{"formula": "hexagonal Co1 Cu1 S2", "sg": "P6₃/mmc", "xc": "r2SCAN", "volume [Å³/atom]": 16.0}
{"formula": "SeS", "sg": "P1", "xc": "MGGAC", "remark": "doubtful", "hole effective mass mh* harmonically averaged over directions [m0]": 0.842}
{"formula": "monoclinic ordered Cd₀.₈Hg₀.₂O", "sg": "C2/m", "case": "+2.4% biaxial strain in the (001) plane", "xc": "SevenNet-0 (machine-learned potential)", "volume [Å³/atom]": 14.2}
{"formula": "FeGe2F6", "sg": "P-1", "case": "-3% biaxial strain in the (001) plane", "xc": "vdW-DF-C09", "net spin moment [μB/atom]": 0.44}
{"formula": "trigonal Al10 Ti1 W1", "sg": "P312", "case": "+0.5% biaxial strain in the (0001) plane", "xc": "PBEsol", "volume [Å³/atom]": 15.6}
{"formula": "triclinic C₁₂H₂₄N₂S₂", "sg": "P1̄", "case": "at 1.5 GPa", "xc": "MS-B86bl", "theoretical minimum direct energy gap [eV]": 2.221}
{"formula": "tetragonal Ni1 Ru2 Si2 Sn1", "sg": "P4/mmm", "xc": "PBEsol", "E_f [eV atom⁻¹]": -0.40}
{"formula": "orthorhombic Au5 Mo3", "sg": "Cmmm", "case": "on the lattice of Cr3Au5", "xc": "PBEsol+DMFT", "maximum long-time d-shell magnetic moment in the paramagnetic phase [μB]": 0.747, "max. d-shell μ_inst [μB]": 2.030, "m*/m_band": 1.429}